Y3Ge5 [P-62c, no. 190] was studied in DFT-r2SCAN, where its enthalpy of formation equals -0.77 eV per atom.
Ba4Nb25O40 [P2/m, no. 10] was studied in DFT-r2SCAN, where its enthalpy of formation equals -2.69 eV per atom.
Within DFT-r2SCAN, YbZnGaAl2 [I4mm] is found to have an enthalpy of formation of -0.45 eV per atom.
Within DFT-r2SCAN, CaNi6Si4 [P-6m2, no. 187] is found to have an enthalpy of formation of -0.58 eV per atom.
Within DFT-r2SCAN, AgPdSnS4 [Imma, no. 74] is found to have an enthalpy of formation of -0.37 eV per atom.
Mn2Nb3VO12 [Pc, no. 7] was studied in r2SCAN+U, where its enthalpy of formation equals -2.72 eV per atom.
CaCoFeF6 [P42nm] was studied in r2SCAN+U, where its enthalpy of formation equals -3.01 eV per atom.
Within DFT-r2SCAN, CeThSn6 [P4/mmm, no. 123] is found to have an enthalpy of formation of -0.48 eV per atom.
Within DFT-r2SCAN, BaAg3Zn2 [Cmcm, no. 63] is found to have an enthalpy of formation of -0.23 eV per atom.
TlYMgCl6 [P-31c, no. 163] was studied in r2SCAN+rVV10, where its enthalpy of formation equals -2.21 eV per atom.
Within DFT-r2SCAN, BaMg3Cu [Pm-3m, no. 221] is found to have an enthalpy of formation of -0.03 eV per atom.
Sn4TeSe2S [P2/m, no. 10] was studied in r2SCAN+rVV10, where its enthalpy of formation equals -0.37 eV per atom.
TlMnNpSe3 [P2_1/m, no. 11] was studied in r2SCAN+rVV10, where its enthalpy of formation equals -1.19 eV per atom.
Rb2NiPdCl6 [Fm-3m] was studied in r2SCAN+U, where its enthalpy of formation equals -1.39 eV per atom.
Within r2SCAN+rVV10, CsLiZrCl6 [P-31c, no. 163] is found to have an enthalpy of formation of -2.24 eV per atom.
Within r2SCAN+rVV10, BaCaAu2Sb2 [P-3m1, no. 164] is found to have an enthalpy of formation of -0.99 eV per atom.
Within DFT-r2SCAN, Rb3Cu2PdF9 [P-3m1, no. 164] is found to have an enthalpy of formation of -2.28 eV per atom.
Fr2NaCrH6 [P-3m1, no. 164] was studied in DFT-r2SCAN, where its enthalpy of formation equals -0.26 eV per atom.
Within DFT-r2SCAN, Sc2ZrRh5Ge2 [P4/mbm, no. 127] is found to have an enthalpy of formation of -0.89 eV per atom.
MgTiPd6 [P4/mmm] was studied in DFT-r2SCAN, where its enthalpy of formation equals -0.58 eV per atom.
La2Co2Zn2C [C2/m, no. 12] was studied in DFT-r2SCAN, where its enthalpy of formation equals -0.20 eV per atom.
As measured, CsMoF6 (phase not stated) has a formation enthalpy of -2092 kJ/mol. Within r2SCAN+U, CsMoF6 [Immm] is found to have an enthalpy of formation of -2.84 eV per atom.
Within r2SCAN+U+rVV10, Tl2CuHgCl6 [C2/m, no. 12] is found to have an enthalpy of formation of -0.93 eV per atom.
As measured, LiOH·H2O (C2/m) has a formation enthalpy of -188.77 kcal/mol for LiOH(H2O) (single crystal, 298 K). Within r2SCAN+rVV10, LiOH·H2O [C2/m, no. 12] is found to have an enthalpy of formation of -1.39 eV per atom.